| formula | symmetry | theory | extinction coefficient k of the film at 532 nm | index of refraction of the film at 532 nm |
|---|---|---|---|---|
| Mg$_{3}$TeO$_{6}$ | R-3, no. 148 | r²SCAN with the gap of HSE06, with independent particles | 0.00 | 1.76 |